Calculated properties

## trigonal Fe2Ga (P-3m1)
r2SCAN results
formation energy: -0.12 eV/atom

## trigonal CdSe3Zn2 (P3m1)
PBEsol results
density: 5.467 g/cm³
mean distance to the nearest neighbour: 2.481 Å
lattice constant a: 4.082 Å
lattice constant c: 20.21 Å
mean distance from the Se site to its 4 nearest neighbours: 2.511 Å

## FeAu2In (Pmmm), +3% uniaxial strain along [100]
HSE03 results
theoretical band gap: 0.00 eV

## hexagonal CoFeNi2Pt2 (P-6m2)
r2SCAN results
volume: 12.7 Å³/atom

## gamma-AlTi
EAM (force field) results
volume: 16.7 Å³/atom

## tetragonal FeGa3 (P42/mnm), applied [100]–[001] shear of +2.25%
r2SCAN results
mean distance to the nearest neighbour: 2.352 Å
shortest distance from Ga to its first shell of neighbours: 2.333 Å
longest distance from Ga to its first shell of neighbours: 2.495 Å

## orthorhombic CuIrS4 (Cmmm)
HSE06 results
remark: doubtful: it relaxed to a cell whose proportions differ from the given one's by over 8%
volume: 18.9 Å³/atom

## trigonal SiSnTa4V6 (P-3m1)
MS2 results
remark: doubtful: it includes the strain energy of another functional's geometry
formation energy: -0.19 eV/atom